Computed values

1. gaseous Co(CF3)(CO)3⁻, doublet, anion of: tricarbonyl(trifluoromethyl)cobalt: ωB97X-D3(BJ) Hirshfeld spin population per carbonyl ligand (minimum value) -0.01, highest Hirshfeld spin density on any one CO ligand 0.09